DFT results

At the PET-MAD-S 1.6+D3(BJ) (machine-learned potential) level, Sr4MgZnSb4 (Cm) shows a v_t (polycrystal) of 2.159 km s⁻¹ and an elastic Debye temperature θ_D of 223.8 K.
At the SevenNet-0 (machine-learned potential) level, triclinic AlGa3Se2S2Te2 (P1) shows a v_t (polycrystal) of 1.728 km s⁻¹ and an elastic Debye temperature θ_D of 186.3 K.
At the PET-OMAD-S (machine-learned potential) level, Cu4Zr2Te5S (Cm) shows a v_t (polycrystal) of 1.895 km s⁻¹ and an elastic Debye temperature θ_D of 219.9 K.
According to HSE06, triclinic ZnCo3Te4O12 (P-1) (remark: not the ground state) has a v_t (polycrystal) of 2.810 km s⁻¹ and an elastic Debye temperature θ_D of 404.6 K.
According to r2SCAN, orthorhombic MgCdZr6 intermetallic (Cmmm) has a v_t (polycrystal) of 2.622 km s⁻¹ and an elastic Debye temperature θ_D of 309.2 K.
At the PBEsol level, rhombohedral Ru3Co2Ni2 intermetallic (R-3m) shows a v_t (polycrystal) of 3.699 km s⁻¹ and an elastic Debye temperature θ_D of 538.3 K.
At the PET-OMat-S (machine-learned potential) level, orthorhombic LaCoNiGa5 intermetallic (Imm2) shows a v_t (polycrystal) of 2.394 km s⁻¹ and an elastic Debye temperature θ_D of 307.5 K.
At the MACE-MPA-0 (machine-learned potential) level, orthorhombic iron cobalt nickel boride (Fe4CoNi3B4) (Amm2) shows a v_t (polycrystal) of 3.924 km s⁻¹ and an elastic Debye temperature θ_D of 628.1 K.
According to PBEsol, monoclinic mercury zinc telluride (HgZn3Te4) (Cm) has a v_t (polycrystal) of 1.809 km s⁻¹ and an elastic Debye temperature θ_D of 195.1 K.
According to EAM (force field), orthorhombic Ag7PdAl intermetallic (Imm2) has a v_t (polycrystal) of 1.842 km s⁻¹ and an elastic Debye temperature θ_D of 241.7 K.
According to PET-MAD-S 1.6 (machine-learned potential), TiCu3AgAl (Amm2) has a v_t (polycrystal) of 2.410 km s⁻¹ and an elastic Debye temperature θ_D of 337.0 K.
According to PET-OMat-S (machine-learned potential), monoclinic Ba2V2Ni2AsP3 (C2) has a v_t (polycrystal) of 2.436 km s⁻¹ and an elastic Debye temperature θ_D of 298.1 K.
At the PET-OMat-S (machine-learned potential) level, orthorhombic Mn2Fe4CoNiPd4 (Pmm2) shows a v_t (polycrystal) of 2.356 km s⁻¹ and an elastic Debye temperature θ_D of 330.3 K.
According to MACE-MPA-0+D3(BJ) (machine-learned potential), triclinic Bi3SbGe2O10 (P1) has a v_t (polycrystal) of 2.321 km s⁻¹ and an elastic Debye temperature θ_D of 313.0 K.
According to MACE-MPA-0 (machine-learned potential), rhombohedral Ta3V3CrGa intermetallic (R3) has a v_t (polycrystal) of 2.325 km s⁻¹ and an elastic Debye temperature θ_D of 313.6 K.
At the PBEsol level, monoclinic Li8Te3SeO16 (P2) shows a v_t (polycrystal) of 3.136 km s⁻¹ and an elastic Debye temperature θ_D of 471.9 K.
At the PET-OMAD-S (machine-learned potential) level, orthorhombic BaSr2Y3Ag3In3 (Imm2) shows a v_t (polycrystal) of 1.331 km s⁻¹ and an elastic Debye temperature θ_D of 147.9 K.
According to LDA+U, FrCsMn2Br6 (P-6m2) (remark: not the ground state) has a v_t (polycrystal) of 1.254 km s⁻¹ and an elastic Debye temperature θ_D of 134.4 K.
According to SevenNet-0 (machine-learned potential), monoclinic Ca4BiSb3O14 (C2/m) has a v_t (polycrystal) of 3.669 km s⁻¹ and an elastic Debye temperature θ_D of 509.0 K.
According to PBEsol, monoclinic barium strontium calcium sulfide (Ba2SrCaS4) (P2/m) has a v_t (polycrystal) of 2.763 km s⁻¹ and an elastic Debye temperature θ_D of 300.9 K.
According to MACE-MPA-0+D3(BJ) (machine-learned potential), monoclinic YLuZn2P2O2 (P2/m) has a v_t (polycrystal) of 2.916 km s⁻¹ and an elastic Debye temperature θ_D of 384.6 K.
At the PBEsol level, orthorhombic barium calcium sulfide (Ba2CaS3) (Immm) shows a v_t (polycrystal) of 2.679 km s⁻¹ and an elastic Debye temperature θ_D of 289.6 K.
According to PBEsol, monoclinic cesium potassium chromium telluride (CsK2Cr3Te6) (C2/m) has a v_t (polycrystal) of 1.981 km s⁻¹ and an elastic Debye temperature θ_D of 212.5 K.
At the PBEsol level, monoclinic magnesium cadmium tin oxide (Mg3CdSn2O8) (Pm) shows a v_t (polycrystal) of 3.487 km s⁻¹ and an elastic Debye temperature θ_D of 510.0 K.
According to PET-OMat-S (machine-learned potential), tetragonal mercury magnesium zinc selenide (Hg2MgZnSe4) (I-4) has a v_t (polycrystal) of 1.700 km s⁻¹ and an elastic Debye temperature θ_D of 187.2 K.
According to PET-MAD-S 1.6 (machine-learned potential), monoclinic Ag4Zn2TiGeSe8 (C2) has a v_t (polycrystal) of 1.575 km s⁻¹ and an elastic Debye temperature θ_D of 181.1 K.
At the PET-OMat-S (machine-learned potential) level, orthorhombic ruthenium cobalt aluminum silicide (RuCo4AlSi4) (Amm2) shows a v_t (polycrystal) of 2.973 km s⁻¹ and an elastic Debye temperature θ_D of 443.0 K.
According to PET-MAD-S 1.6+D3(BJ) (machine-learned potential), K3NaCu4S4 (C2/m) has a v_t (polycrystal) of 2.875 km s⁻¹ and an elastic Debye temperature θ_D of 349.1 K.
At the PBEsol level, orthorhombic V3Cu intermetallic (Cmmm) shows a v_t (polycrystal) of 2.845 km s⁻¹ and an elastic Debye temperature θ_D of 410.9 K.
According to PET-MAD-S 1.6 (machine-learned potential), C3Sn3Si2 (Cm) has a v_t (polycrystal) of 3.677 km s⁻¹ and an elastic Debye temperature θ_D of 474.9 K.
According to Stillinger-Weber (force field), monoclinic Cd5Hg7S10Se2 (Pm) has a v_t (polycrystal) of 2.102 km s⁻¹ and an elastic Debye temperature θ_D of 237.5 K.
According to PBEsol, monoclinic Sc5SiSeS3 (Cm) has a v_t (polycrystal) of 3.894 km s⁻¹ and an elastic Debye temperature θ_D of 489.7 K.